First-principles data

Calculations on rhombohedral BaSrZnSi (barium strontium zinc silicide) (R3m, #160) with r2SCAN+D3(BJ) yield a calculated VBM–CBM gap of 0.00 eV.
With HSE03, we obtain for tetragonal Rb2CrF5 (rubidium chromium fluoride) (P4/mmm, #123) ((001) biaxial strain, ε = +4.5%) a calculated VBM–CBM gap of 4.91 eV.
With HSE06, we obtain for tetragonal ordered CuIn0.5Al0.5Te2 (I-4, #82) an a of 6.160 Å, a c of 12.27 Å, a D_calc of 5.558 g cm⁻³, an average nearest-neighbour interatomic distance of 2.635 Å and a mean interatomic distance between copper and its 4 nearest neighbouring atoms of 2.612 Å.
When Co2FeSi (Fm-3m) is measured, a = 5.64 Å (Heusler). With r²SCAN, we obtain for cubic Co2FeSi (cobalt iron silicide) (Fm-3m, #225) an a of 5.600 Å, a D_calc of 7.632 g cm⁻³ and an average nearest-neighbour interatomic distance of 2.425 Å.